Computed values

With DFT (r2SCAN), we obtain for Fe1 Hf1 K1 S3 (P2$_{1}$/m) a hole effective mass along b of 4.8 mₑ and a hole mass 5° off the a-axis of 14 mₑ.
With DFT (r2SCAN), we obtain for Mg1 O6 Ru2 (P4$_{2}$/mnm) a m$_{h}$* (ab plane) of 1.5 mₑ and a hole effective mass along c of 29 mₑ.
With r²SCAN+U, we obtain for F5 Ni3 O1 (P1) a m$_{h}$* at 14° from [1−1−1] of 5.2 mₑ and a m$_{h}$* at 4° from [11−1] of 9.7 mₑ.
With DFT (r2SCAN), we obtain for Ac1 Br1 La2 O4 (P4/mmm) a m$_{h}$* (ab plane) of 1.3 mₑ.